r2SCAN run on Sr2LaFeRu2O9 in No. 164 (remark: doubtful: the cell and its end members may not have kept one structure) finished: energy of mixing from Sr2LaFe3O9 and Sr2LaRu3O9 in the P-3m1 structure = -54.56 meV/atom